HfTiC2 [R-3m] by the Boltzmann equation for a metal (on r2SCAN's electron-phonon coupling, with PBEsol's spin-orbit correction) -> mean free path of electrons at 300 K in r2SCAN, with any correction for spin-orbit coupling 20.7 nm, phonon-limited resistivity at 300 K 14.86 μΩ cm, resistivity at 300 K of a square wire 8 nm wide in r2SCAN, with any correction for spin-orbit coupling 49.4 μΩ cm, Drude lifetime of the electrons at 300 K in r2SCAN, with any correction for spin-orbit coupling 25.1 fs, ratio of the highest to the lowest resistivity by direction in r2SCAN, with any correction for spin-orbit coupling 1.07, phonon-limited resistivity at 300 K along the best direction in r2SCAN, with any correction for spin-orbit coupling 14.24 μΩ cm
Zr2V2C3 (zirconium vanadium carbide) [C2/m, No. 12] by phonons alone in r2SCAN, at 300 K -> mean free path of electrons at 300 K in r2SCAN, with any correction for spin-orbit coupling 7.2 nm, phonon-limited resistivity at 300 K in r2SCAN, with any correction for spin-orbit coupling 37.23 μΩ cm
Y-Ni-Rh compound Y3NiRh2 [Cmcm, No. 63] by phonons alone in r2SCAN, at 300 K -> mean free path of electrons at 300 K in r2SCAN, with any correction for spin-orbit coupling 7.4 nm, phonon-limited resistivity at 300 K 28.85 μΩ cm
Ba-Ca-Au compound BaCaAu4 [P6/mmm, No. 191] by the Boltzmann equation for a metal (on r2SCAN's electron-phonon coupling, with PBEsol's spin-orbit correction) -> mean free path of electrons at 300 K in r2SCAN, with any correction for spin-orbit coupling 9.3 nm, phonon-limited resistivity at 300 K 22.63 μΩ cm, resistivity at 300 K of a square wire 8 nm wide in r2SCAN, with any correction for spin-orbit coupling 30.1 μΩ cm, Drude lifetime of the electrons at 300 K in r2SCAN, with any correction for spin-orbit coupling 11.0 fs, ratio of the highest to the lowest resistivity by direction in r2SCAN, with any correction for spin-orbit coupling 4.34, phonon-limited resistivity at 300 K along the best direction in r2SCAN, with any correction for spin-orbit coupling 16.82 μΩ cm
Li-Pd-Be compound LiPd2Be15 [P3m1, No. 156] by phonons alone in r2SCAN, at 300 K -> mean free path of electrons at 300 K in r2SCAN, with any correction for spin-orbit coupling 14.3 nm, phonon-limited resistivity at 300 K 22.03 μΩ cm
Ge2N10Sc3Ti4 [P-3m1, No. 164] by phonons alone in r2SCAN, at 300 K -> mean free path of electrons at 300 K in r2SCAN, with any correction for spin-orbit coupling 2.2 nm, phonon-limited resistivity at 300 K 107.25 μΩ cm
Ti3GaO (titanium gallium oxide) [Cmcm, No. 63] by phonons alone in r2SCAN, at 300 K -> mean free path of electrons at 300 K in r2SCAN, with any correction for spin-orbit coupling 2.8 nm, phonon-limited resistivity at 300 K in r2SCAN, with any correction for spin-orbit coupling 54.62 μΩ cm
Mg3B5C [Cmmm] by phonons alone in r2SCAN, at 300 K -> mean free path of electrons at 300 K in r2SCAN, with any correction for spin-orbit coupling 30.5 nm, phonon-limited resistivity at 300 K 6.48 μΩ cm
Ba3BiO (barium bismuth oxide) [Pm-3m, No. 221] by the Boltzmann equation for a metal (on r2SCAN's electron-phonon coupling, with PBEsol's spin-orbit correction) -> mean free path of electrons at 300 K in r2SCAN, with any correction for spin-orbit coupling 5.2 nm, phonon-limited resistivity at 300 K in r2SCAN, with any correction for spin-orbit coupling 45.11 μΩ cm, resistivity at 300 K of a square wire 8 nm wide in r2SCAN, with any correction for spin-orbit coupling 67.4 μΩ cm, Drude lifetime of the electrons at 300 K in r2SCAN, with any correction for spin-orbit coupling 9.8 fs, ratio of the highest to the lowest resistivity by direction in r2SCAN, with any correction for spin-orbit coupling 1.00, phonon-limited resistivity at 300 K along the best direction in r2SCAN, with any correction for spin-orbit coupling 45.11 μΩ cm
Zr4BeB7 [Cmm2] by phonons alone in r2SCAN, at 300 K -> mean free path of electrons at 300 K in r2SCAN, with any correction for spin-orbit coupling 24.1 nm, phonon-limited resistivity at 300 K 7.08 μΩ cm